DFT results

silicon (110), monolayer hydrogen-terminated (one H per top Si atom), after 2.4 H per nm² are replaced by chlorine, removal of one surface atom as SiCl(g), surface area of 1.25 nm² per cell; r2SCAN+rVV10 (remark: not checked against measurements; an upper bound); energy required for removal at the least strongly held site found, any ligands being taken from the surface: 5.72 eV
aluminum (100) surface, bare before adsorption, with 25.1 × 10¹⁴ O atoms/cm² adsorbed, removal of one surface atom as AlO(g), surface area of 1.27 nm² per cell; RPBE//r2SCAN+rVV10 (remark: not checked against measurements; a rebuilt layer, which a real surface needn't reach; an upper bound); energy required for removal at the least strongly held site found, any ligands being taken from the surface: 6.58 eV
Ge(111), with one H on each top Ge atom, after replacing 4.8 H per nm² by I, removal of one surface atom as GeI4(g), 1.25 nm² cell; rev-vdW-DF2//r2SCAN+rVV10 (remark: not checked against measurements; an upper bound); energy required for removal at the least strongly held site found, any ligands being taken from the surface: 4.54 eV
Si$_{0.5}$Ge$_{0.5}$(100)-(2×1) surface with one H on each dimer atom, after Cl has replaced 6.5 H per nm², removal of one surface atom as SiCl(g), surface area of 1.23 nm² per cell; rev-vdW-DF2//r2SCAN+rVV10 (remark: not checked against measurements; an upper bound; one random arrangement of the alloy); energy required for removal at the least strongly held site found, any ligands being taken from the surface: 4.82 eV
copper (110) surface, bare before adsorption, with 5.6 × 10¹⁴ F atoms/cm² adsorbed, removal of one surface atom as CuF2(g), surface area of 0.72 nm² per cell; r2SCAN+rVV10 (remark: not checked against measurements; an upper bound); energy required for removal at the least strongly held site found, any ligands being taken from the surface: 4.55 eV
originally bare (0001) face of alpha-Al$_2$O$_3$ after uptake of 2.9 HCl molecules per square nanometer, removal of one surface atom as AlCl3(g), surface area of 1.37 nm² per cell; HSE06//r2SCAN+rVV10 (remark: not checked against measurements; an upper bound); energy required for removal at the least strongly held site found, any ligands being taken from the surface: 6.53 eV